First-principles data

Li3PaS4 in P2/c, Mo on Pa's site by the study of a defect (r2SCAN, along one configuration coordinate) → FWHM of the defect emission band at 300 K 0.41 eV, total Huang-Rhys (HR) factor of the defect centre 14.5
beta-Si₃N₄ in P6₃/m, Fe-on-Si substitution by the study of a defect (r2SCAN, along one configuration coordinate) → FWHM of the defect emission band at 300 K 0.60 eV, total Huang-Rhys (HR) factor of the defect centre 5.0
MgCd3Te4 in Amm2, Ge on Te's site by the study of a defect (r2SCAN+rVV10, along one configuration coordinate) → FWHM of the defect emission band at 300 K 0.27 eV, total Huang-Rhys (HR) factor of the defect centre 15.6
Ruddlesden–Popper Sr₄Ti₃O₁₀, K-on-Sr substitution by the study of a defect (r2SCAN, along one configuration coordinate) → FWHM of the defect emission band at 300 K 0.60 eV, total Huang-Rhys (HR) factor of the defect centre 13.3